Computed values

| formula | symmetry | method | result |
|---|---|---|---|
| BaCu<sub>5</sub>AuP<sub>2</sub> | P4/mmm, no. 123 | HSE06 | calculated band gap 0.00 eV |
| AgSb<sub>3</sub> | R-3m, no. 166 | r2SCAN+rVV10 | nearest neighbours (Ag–Sb) 2.87 Å; nearest neighbours (Sb–Sb) 3.05 Å |
| LaCo<sub>3</sub>P<sub>2</sub> | Pmmn, no. 59 | r2SCAN | electrons per atom (filled shells, P 3p) 3.7; band centre from the Fermi level (filled shells, P 3p) -4.71 eV |
| Fr<sub>2</sub>NaCoH<sub>6</sub> | P-3m1, no. 164 | r2SCAN | mean Bader basin volume (Fr) 46.4 Å³; mean Bader basin volume (Na) 10.0 Å³; mean Bader basin volume (Co) 11.5 Å³; mean Bader basin volume (H) 11.8 Å³ |